First-principles data

[rev-vdW-DF2] CHCCHCHC* → CCHCHC* + CH* on Ru(10-11): C–C separation in the transition state of the bond undergoing scission = 1.89 Å, modulus of the imaginary harmonic frequency of the transition structure on a rigid slab = 393 cm^-1, q_Bader(ads) at the TS = -1.33 e, ZPE difference between transition state and initial state = -0.06 eV